Calculated properties

1. PbCdSn2Se4 (space group Pmmm), +2.25% shear strain between [100] and [010]: LAK energy relative to the unstrained cell 0.801 meV/atom, shear stress 0.395 GPa
2. InGa2AlSb2As2 (space group Cm), -1% uniaxial strain along [001]: PBEsol energy relative to the unstrained cell 0.709 meV/atom, uniaxial stress, positive in tension -0.841 GPa
3. ordered AlP0.25As0.75 (space group R3m), +1% biaxial strain in the (0001) plane: MS-PBEl energy relative to the unstrained cell 2.377 meV/atom, mean in-plane stress, positive in tension 1.677 GPa
4. Sc2InAl2N5 (space group C2/m), +1% biaxial strain in the (001) plane: PBEsol energy relative to the unstrained cell 2.662 meV/atom, mean in-plane stress, positive in tension 4.031 GPa
5. ordered Sn0.25Ge0.625Si0.125 (space group P3m1), +1.5% uniaxial strain along [0001]: GFN1-xTB (tight binding) energy relative to the unstrained cell 1.762 meV/atom, uniaxial stress, positive in tension 1.382 GPa
6. GeC (space group R-3m), -0.5% biaxial strain in the (0001) plane: r2SCAN energy relative to the unstrained cell 0.951 meV/atom, mean in-plane stress, positive in tension -2.350 GPa
7. Nb5Fe (space group P4/mmm), +1.6% biaxial strain in the (001) plane, other dimensions held: MEAM (force field) energy relative to the unstrained cell 9.958 meV/atom, mean in-plane stress, positive in tension 5.716 GPa
8. Sn4S5 (space group I4/m), -1.2% biaxial strain in the (110) plane: PET-OMAD-S (machine-learned potential) energy relative to the unstrained cell 2.061 meV/atom, mean in-plane stress, positive in tension -1.171 GPa
9. KLuO2 (space group P63/mmc), +6.75% shear strain between [1-100] and [11-20]: AM05 energy relative to the unstrained cell 16.48 meV/atom, shear stress 5.136 GPa
10. Co4CuAgAl2 (space group Cmmm), +1.5% biaxial strain in the (001) plane: EAM (force field) energy relative to the unstrained cell 3.496 meV/atom, mean in-plane stress, positive in tension 2.783 GPa
11. Sr2GeO4 (space group Ama2), -3% biaxial strain in the (010) plane, other dimensions held: SevenNet-l3i5 (machine-learned potential) energy relative to the unstrained cell 16.50 meV/atom, mean in-plane stress, positive in tension -5.932 GPa
12. MgZn2S2Se (space group I-4m2), +1.5% shear strain between [110] and [001]: r2SCAN energy relative to the unstrained cell 0.550 meV/atom, shear stress 0.565 GPa